First-principles data

1. amorphous Ga-Zn-O with Ga:Zn = 1:1, O atom (bonded to 1 Ga and 2 Zn; 3.22 Å from the defect) at an O vacancy (charge +2; the missing O was bonded to 2 Ga and 1 Zn; nearest metals Zn at 1.5 Å, Ga at 2.1 Å, Ga at 2.9 Å, Zn at 3.1 Å and Ga at 3.3 Å): r2SCAN (remark: not checked against measurements; a learned potential made the glass; includes a lasting rearrangement of the glass; without the cell's charged background, about 0.2 eV higher per unit of positive charge; with the core hole its sign may differ) initial-state chemical shift of the O 1s binding energy from its mean in the defect-free film -0.03 eV, initial-state chemical shift of the O 1s XPS binding energy from the same atom's defect-free value -0.01 eV
2. amorphous Ga-Zn-O with Ga:Zn = 5:1, O atom (bonded to 3 Ga; 3.90 Å from the defect) at interstitial H (charge +1; as a hydroxyl; nearest metals Ga at 2.4 Å, Ga at 2.5 Å, Ga at 2.5 Å, Zn at 3.0 Å and Ga at 3.1 Å): r2SCAN (remark: not checked against measurements; a learned potential made the glass; without the cell's charged background, about 0.2 eV higher per unit of positive charge; with the core hole its sign may differ) initial-state chemical shift of the O 1s binding energy from its mean in the defect-free film 0.08 eV, initial-state chemical shift of the O 1s XPS binding energy from the same atom's defect-free value 0.20 eV
3. a-InGaZnO4 at a low density of 4.75 g/cm³, O atom (bonded to 1 In, 1 Ga and 1 Zn; to 2 In, 1 Ga and 1 Zn without the defect; 2.19 Å from the defect) at an O vacancy (charge +2; the missing O was bonded to 1 In, 1 Ga and 2 Zn; nearest metals Zn at 1.9 Å, Ga at 2.2 Å, In at 2.6 Å, Zn at 2.7 Å and Zn at 3.0 Å): r2SCAN (remark: not checked against measurements; a learned potential made the glass; includes a lasting rearrangement of the glass; without the cell's charged background, about 0.2 eV higher per unit of positive charge; with the core hole its sign may differ) initial-state chemical shift of the O 1s binding energy from its mean in the defect-free film -0.23 eV, initial-state chemical shift of the O 1s XPS binding energy from the same atom's defect-free value 0.02 eV
4. amorphous In-Zn oxide (In:Zn = 5:1), O atom (bonded to 3 In and 1 Zn; 2.65 Å from the defect) at an O vacancy (charge +2; the missing O was bonded to 3 In and 1 Zn; nearest metals In at 2.2 Å, In at 2.3 Å, Zn at 2.7 Å, In at 2.7 Å and In at 3.4 Å): r2SCAN (remark: not checked against measurements; a learned potential made the glass; without the cell's charged background, about 0.2 eV higher per unit of positive charge; with the core hole its sign may differ) initial-state chemical shift of the O 1s binding energy from its mean in the defect-free film 0.46 eV, initial-state chemical shift of the O 1s XPS binding energy from the same atom's defect-free value 0.46 eV
5. amorphous Ga-Zn oxide (Ga:Zn = 1:5), O atom (bonded to 1 Ga and 2 Zn; 3.23 Å from the defect) at interstitial H (charge -1; as H on metal; nearest metals Zn at 1.7 Å, Zn at 1.7 Å, Zn at 2.2 Å, Zn at 2.8 Å and Zn at 3.4 Å): r2SCAN (remark: not checked against measurements; a learned potential made the glass; usually not the lowest form at this charge; without the cell's charged background, about 0.2 eV higher per unit of positive charge; with the core hole its sign may differ) initial-state chemical shift of the O 1s binding energy from its mean in the defect-free film -0.32 eV, initial-state chemical shift of the O 1s XPS binding energy from the same atom's defect-free value 0.01 eV
6. amorphous In-Ga oxide (In:Ga = 1:5), O atom (bonded to 3 Ga; 2.81 Å from the defect) at an O vacancy holding one H (charge +1; as H on metal; the missing O was bonded to 3 Ga; nearest metals Ga at 1.7 Å, Ga at 2.1 Å, Ga at 2.2 Å, Ga at 3.4 Å and Ga at 3.6 Å): r2SCAN (remark: not checked against measurements; a learned potential made the glass; the structure isn't a minimum in HSE06; without the cell's charged background, about 0.2 eV higher per unit of positive charge; with the core hole its sign may differ) initial-state chemical shift of the O 1s binding energy from its mean in the defect-free film 0.45 eV, initial-state chemical shift of the O 1s XPS binding energy from the same atom's defect-free value 0.27 eV
7. amorphous Ga-Zn-O with Ga:Zn = 1:2, O atom (bonded to 1 Ga and 2 Zn; 2.62 Å from the defect) at interstitial H (charge -1; as H on metal; nearest metals Ga at 1.7 Å, Zn at 1.7 Å, Ga at 2.6 Å, Zn at 2.9 Å and Zn at 3.3 Å): r2SCAN (remark: not checked against measurements; a learned potential made the glass; usually not the lowest form at this charge; without the cell's charged background, about 0.2 eV higher per unit of positive charge; with the core hole its sign may differ) initial-state chemical shift of the O 1s binding energy from its mean in the defect-free film -0.25 eV, initial-state chemical shift of the O 1s XPS binding energy from the same atom's defect-free value -0.05 eV
8. amorphous In-Ga-O with In:Ga = 1:2, O atom (bonded to 2 In and 2 Ga; 3.70 Å from the defect) at interstitial H (charge -1; as a hydroxyl; nearest metals Ga at 2.4 Å, Ga at 2.5 Å, Ga at 2.6 Å, Ga at 2.6 Å and In at 2.8 Å): r2SCAN (remark: not checked against measurements; a learned potential made the glass; metals trap two of the electrons, and in HSE06 such forms are almost never as stable as charge +1; includes a lasting rearrangement of the glass; without the cell's charged background, about 0.2 eV higher per unit of positive charge; with the core hole its sign may differ) initial-state chemical shift of the O 1s binding energy from its mean in the defect-free film 0.32 eV, initial-state chemical shift of the O 1s XPS binding energy from the same atom's defect-free value -0.02 eV
9. amorphous In-Ga-Zn-O (In:Ga:Zn = 2:1:2), O atom (bonded to 1 In, 1 Ga and 2 Zn; 2.79 Å from the defect) at interstitial H (charge -1; as H on metal; nearest metals In at 1.8 Å, In at 2.0 Å, Zn at 2.4 Å, Zn at 2.7 Å and In at 3.2 Å): r2SCAN (remark: not checked against measurements; a learned potential made the glass; usually not the lowest form at this charge; without the cell's charged background, about 0.2 eV higher per unit of positive charge; with the core hole its sign may differ) initial-state chemical shift of the O 1s binding energy from its mean in the defect-free film 0.34 eV, initial-state chemical shift of the O 1s XPS binding energy from the same atom's defect-free value -0.14 eV
10. amorphous In-Ga-Zn oxide (In:Ga:Zn = 3:1:1), O atom (bonded to 2 In and 1 Zn; 3.44 Å from the defect) at an O vacancy (charge +2; the missing O was bonded to 2 In and 1 Ga; nearest metals Ga at 1.8 Å, In at 2.0 Å, In at 2.5 Å, In at 3.4 Å and Zn at 3.5 Å): r2SCAN (remark: not checked against measurements; a learned potential made the glass; includes a lasting rearrangement of the glass; without the cell's charged background, about 0.2 eV higher per unit of positive charge; with the core hole its sign may differ) initial-state chemical shift of the O 1s binding energy from its mean in the defect-free film 0.15 eV, initial-state chemical shift of the O 1s XPS binding energy from the same atom's defect-free value 0.49 eV
11. amorphous In-Ga oxide (In:Ga = 2:1), O atom (bonded to 1 In and 2 Ga; to 2 In and 2 Ga without the defect; 2.84 Å from the defect) at interstitial H (charge -1; as a hydroxyl; nearest metals Ga at 2.4 Å, In at 2.6 Å, Ga at 2.8 Å, In at 3.0 Å and In at 3.1 Å): r2SCAN (remark: not checked against measurements; a learned potential made the glass; metals trap two of the electrons, and in HSE06 such forms are almost never as stable as charge +1; without the cell's charged background, about 0.2 eV higher per unit of positive charge; with the core hole its sign may differ) initial-state chemical shift of the O 1s binding energy from its mean in the defect-free film -0.28 eV, initial-state chemical shift of the O 1s XPS binding energy from the same atom's defect-free value -0.55 eV